DFT results

PET-OMat-S (machine-learned potential) run on Ir3Ni [No. 123] finished: volume = 13.6 Å³/atom
HSE06 run on BaSrHfS4 [Cmmm] finished: volume = 26.7 Å³/atom
PET-OMAD-S (machine-learned potential) run on N3RuTa2 [No. 189] finished: volume = 10.9 Å³/atom
PET-MAD-S 1.6+D3(BJ) (machine-learned potential) run on Ca2S3SeSn2 [No. 139] finished: volume = 24.4 Å³/atom
r2SCAN run on Co8Fe4GaIn3 [No. 221] finished: volume = 12.7 Å³/atom
rev-vdW-DF2 run on Cl4KORu [No. 12] (remark: doubtful: it relaxed to a cell whose proportions differ from the given one's by over 8%) finished: volume = 21.6 Å³/atom
PET-MAD-S 1.6 (machine-learned potential) run on Pb2Sc [No. 11] finished: volume = 26.1 Å³/atom
TM run on Cd3HgS4 [Amm2] finished: volume = 26.6 Å³/atom